{"compound": "half-Heusler PtYbSb", "system": "Nᵢ⁰ defect, supercell size: 24 atoms", "method": "HSE", "N(E) within ~0.4 eV of EF [states/eV per atom]": 0.832}
{"compound": "VNb₂ZrN₄", "space_group": "Pmm2", "system": "Sb_Nb defect (site 1 of 2), 25% Sb substitution", "method": "TPSS", "N(E) within ~0.4 eV of EF [states/eV per atom]": 0.343}
{"compound": "CaNi3", "space_group": "R-3m", "method": "r²SCAN", "V/N [A^3/atom]": 14.2}
{"compound": "Zn₄N₂HF", "space_group": "F222", "method": "HSE", "computed energy band gap [eV]": 2.74}
{"compound": "NiBaGe (001)", "space_group": "Cmce", "system": "film 3.9 angstroms in thickness", "method": "GGA-PBEsol", "surface energy [J/m²]": 1.03}
{"compound": "WC-type HfS", "method": "r2SCAN+SOC", "N(E) within ~0.2 eV of EF [states/eV per atom]": 0.067}
{"compound": "Ti4Rh4As3P", "space_group": "P-43m", "method": "PET-OMAD-S (machine-learned potential)", "Voigt–Reuss–Hill shear modulus [GPa]": 57.96, "Hill-averaged Young's modulus [GPa]": 155.8, "frequency of the highest optical mode at Γ in the computed cell [1/cm]": 320.8, "energy of mixing ΔE_mix (reference states: TiRhAs and TiRhP, both in space group F4̄3m) [meV atom⁻¹]": 2.081, "Poisson's ratio (Hill)": 0.344, "vL (polycrystal) [km s⁻¹]": 5.764}
{"compound": "LaMnSbO6", "space_group": "P312", "system": "(11-20) surface, 10.2 Å film", "method": "HSE", "surface energy [J/m²]": 1.29}
{"compound": "Rb2MgCl2Br2", "space_group": "I4/mmm", "system": "(100) surface, 7.5 Å film", "method": "r²SCAN", "IP [eV]": 5.87}
{"compound": "Cu₂NiCo₅", "space_group": "Pmm2", "method": "GGA-PBEsol", "N(E) within ~0.4 eV of EF [states/eV per atom]": 1.087, "DOS spin polarization near EF [%]": -64.69, "highest spin magnetic moment among all atomic sites [μ_B]": 1.639}
{"compound": "CrPt5", "space_group": "Cmmm", "method": "r²SCAN", "V/N [A^3/atom]": 15.0}
{"compound": "Mo2As2P", "space_group": "Cm", "method": "r2SCAN-L", "remark": "doubtful: it includes the strain energy of another functional's geometry", "enthalpy of formation [eV/atom]": -0.33}
{"compound": "MoLi₂NaF₆", "space_group": "R3̄", "system": "Cl_F defect, substituted fraction x = 1/24", "method": "GGA-PBEsol", "total magnetic moment per cell [μ_B]": 12, "highest spin magnetic moment among all atomic sites [μ_B]": 1.906}
{"compound": "Cu₄Ag₂Ni (100)", "space_group": "I4mm", "system": "film 4.1 angstroms in thickness", "method": "r²SCAN", "remark": "doubtful: the cells may differ in a second way, such as a distortion that only some of them made, so their differences needn't come from the stated change", "work function φ [eV]": 4.22}
{"compound": "SnFe₃", "space_group": "P6₃/mmc", "system": "vanadium substitutional on Sn, substituted fraction x = 1/6", "method": "GGA-PBEsol", "remark": "doubtful", "length of lattice vector a [Å]": 5.299, "cell length c [Å]": 4.208, "average of the 12 shortest interatomic distances from the doping site [Å]": 2.608, "per-atom volume change ΔV/V0 [%]": -3.083}
{"compound": "Cu₂SiSeTe₂ (010)", "space_group": "Cmc2₁", "system": "film 3.5 angstroms in thickness", "method": "GGA-PBEsol", "IP [eV]": 4.83}
{"compound": "C15 NbCr2", "space_group": "Fd-3m", "system": "Sc substituting for Nb, 1 in 8", "method": "HSE", "N(E) within ~0.4 eV of EF [states/eV per atom]": 0.532}
{"compound": "Zn₃CuNb₂ (101̄0)", "space_group": "P6₃/mmc", "system": "film 13.0 angstroms in thickness", "method": "HSE", "N(E) within ~0.2 eV of EF [states/eV per atom]": 0.404}
{"compound": "Ga₃PAs₂", "space_group": "P3m1", "system": "V_Ga⁰ defect (site 4 of 6), 36-atom host supercell, chemical potentials taken from the elemental phases", "method": "PET-OMat-S (machine-learned potential)", "formation enthalpy [eV]": 2.87}
{"compound": "LuWO4Cl", "space_group": "P-1", "method": "HSE", "computed largest gap near EF [eV]": 4.699, "computed HOMO-LUMO gap [eV]": 4.699}
{"compound": "LiNbO3-type ZnGeO3", "space_group": "R3c", "method": "AM05", "computed largest gap near EF [eV]": 1.833, "computed HOMO-LUMO gap [eV]": 1.833}
{"compound": "orthorhombic GaLaO₃", "space_group": "Pnma", "system": "Co_Ga defect, substituted fraction x = 1/8", "method": "GGA-PBEsol", "remark": "doubtful: two programs disagree under PBEsol", "total magnetic moment per cell [μ_B]": 4, "highest spin magnetic moment among all atomic sites [μ_B]": 2.874}
{"compound": "Cu2Al2Se2TeS", "space_group": "P1", "method": "PBEsol+D3(BJ)", "computed energy band gap [eV]": 1.17}
{"compound": "NaGeBiTe3", "space_group": "P3m1", "system": "neutral Bi vacancy, 24-atom cell, from the pure elements", "method": "BLYP", "remark": "doubtful: it includes the strain energy of another functional's geometry", "formation enthalpy [eV]": 1.80}
{"compound": "Al₆MoNb (010)", "space_group": "C2/m", "system": "film 3.9 angstroms in thickness", "method": "r²SCAN", "N(E) within ~0.2 eV of EF [states/eV per atom]": 0.590, "DOS spin polarization near EF [%]": 2.21, "highest spin magnetic moment among all atomic sites [μ_B]": 0.087}
{"compound": "TiScSi", "system": "(001)-cut slab, about 7 Å thick, orientation given in the ordered crystal's axes, with zirconium in place of the outermost scandium", "method": "HSE", "remark": "doubtful", "N(E) within ~0.2 eV of EF [states/eV per atom]": 0.409}
{"compound": "Nb6CS7", "space_group": "P1", "system": "middle pair", "method": "r²SCAN", "remark": "doubtful", "pair interaction energy E_int (negative values indicate attraction) [eV]": 0.124}
{"compound": "ordered Ga₀.₅Al₀.₅As₀.₈₇₅Sb₀.₁₂₅", "space_group": "Cm", "method": "r²SCAN", "computed largest gap near EF [eV]": 0.996, "computed HOMO-LUMO gap [eV]": 0.996}
{"compound": "ZnRhRuTi", "system": "(110)-cut slab, approximately 8 Å thick", "method": "HSE", "computed energy band gap [eV]": 0.00}
{"compound": "Sn₂ZrS₆", "space_group": "P3̄1m", "system": "2D sheet, 1L", "method": "DFT-LDA", "EA [eV]": 6.20}
{"compound": "BiF₃ (0001)", "space_group": "P3̄c1", "system": "film 3.6 angstroms in thickness", "method": "PBEsol+D3", "EA [eV]": 4.57}
{"compound": "PtCa₃Sr", "space_group": "Pm3̄m", "system": "Ag_Pt defect, 25% Ag substitution", "method": "GGA-PBEsol", "N(E) within ~0.4 eV of EF [states/eV per atom]": 0.724}